First-principles data

HSE06 on r2SCAN geometries run on a-InGaZnO4 (cooling rate 3 K/ps), O atom (bonded to 2 Ga and 2 Zn; 2.49 Å from the defect) at an O vacancy holding one H (charge -1; as H on metal; the missing O was bonded to 2 Ga and 1 Zn; nearest metals Ga at 1.6 Å, Zn at 1.7 Å, Ga at 2.1 Å, Ga at 3.1 Å and Zn at 3.5 Å) (remark: such values missed their lab check; a learned potential made the glass; it may ionize in a larger cell; metals trap two of the electrons, and in HSE06 such forms are almost never as stable as charge +1) finished: quadrupole coupling C_Q of ¹⁷O = 3.71 MHz